Computed values

monoclinic gallium(III) oxide, complex formed by the gallium vacancy and nitrogen on the oxygen site, most stable geometry for each charge state by DD-r2SCAN (remark: the supercell may bias an open shell's anisotropy; not checked against measurements) => lowest principal value of the elastic dipole (positive if it expands the crystal) (charge +3, Fermi level at the valence band top) -7.8 eV, middle principal value of the elastic dipole (positive if it expands the crystal) (charge +3, Fermi level at the valence band top) -1.9 eV, highest principal value of the elastic dipole (positive if it expands the crystal) (charge +3, Fermi level at the valence band top) 6.7 eV
H/Ge(100)-(2×1) at 1 ML coverage (one H on each dimerized Ge), band of the torsion of CH3 bonded to N (mixed with the skeletal bend at Hf bonded to Ge and three N; 3 modes per cell) at the reacting site after the step Ge-H* + Hf(NMe2)4 → Ge-Hf(NMe2)3* + HNMe2, 1.3 nm² per periodic cell by r2SCAN+rVV10 (remark: not checked against measurements; this method's intensities are noisy on Si and Ge, and weak ones by twofold or more; the product may have lower forms) => infrared intensity (per cell, field normal to the surface) 16 km/mol
Gd-doped wurtzite Al₀.₈₃Sc₀.₁₇N with Gd on 2.08% of cation sites, stress-free, one Al₃₉Sc₈GdN₄₈ SQS, homogeneous ferroelectric reversal along the path through the layered-hexagonal nonpolar reference by r2SCAN => spontaneous polarization (half the charge switched along c) 122.8 μC/cm²
cyclo[CCHCHCHCHCH]* + O* → cyclo[CCCHCHCHCH]* + OH* on Rh(211) by harmonic transition-state theory on RPBE//rev-vdW-DF2 => log10 of the forward rate constant in s⁻¹ (200 °C, per site at unit coverages) 0.9, log10 of the forward rate constant in s⁻¹ (300 °C, per site at unit coverages) 3.0, log10 of the forward rate constant in s⁻¹ (400 °C, per site at unit coverages) 4.5, log10 of the backward rate constant in s⁻¹ (300 °C, per site at unit coverages) 1.9
WC (tungsten carbide) (#187), unsupported (10-10) film with a thickness of 0.76 nm, made, [1-210] transport at 300 K, 6 atomic planes, top and bottom surfaces differ, upper one terminated by C by r2SCAN (remark: not checked against measurements; a lower magnetic state may have been missed; magnetic here, unlike the bulk, perhaps spuriously; functionals differ widely on its moments) => ballistic conductance per width 10.2 G₀/nm, ballistic conductance per cross-sectional area 1.04 ×10¹⁵ S/m², ratio to the bulk's ballistic conductance per area 3.94, ratio to the bulk's conductivity (at the same constant relaxation time) 3.91, share of the ballistic conductance in the majority spin channel 43 %
m-hafnia, arsenic on the hafnium site, μ_tot(q = 0) = 1 μB, μ_tot(q = -1) = 0 μB by HSE06 (remark: one charge is never the lowest (negative U)) => mass-weighted displacement ΔQ between the charge states (0/-1) 2.26 amu^½ Å, largest displacement of an atom between the charge states (0/-1) 0.24 Å
Zr-doped wurtzite Al₀.₇₅Sc₀.₂₅N with Zr on 6.25% of cation sites and charge-compensating vacancies on 2.08% of cation sites, (0001) film, biaxial strain ε = +2%, one quasi-random cation arrangement in an Al₃₂Sc₁₂Zr₃N₄₈ cell by PBEsol (remark: the same calculation in r2SCAN+rVV10 missed its lab check) => optical permittivity perpendicular to c 5.54, optical permittivity along c 5.99
the aqueous equilibrium [Al(H2O)6]³⁺ + NO2⁻ ⇌ [Al(NO2)(H2O)5]²⁺ + H2O, ligand, in any protonation state: nitrite by ωB97M-V/SMD//B3LYP-D4 with no outer waters (remark: this method missed its lab check; the method's mean absolute error on like measurements is 8.1 log units) => log10 of the binding constant at 25 °C 7.1, standard Gibbs energy of reaction at 25 °C -40.3 kJ/mol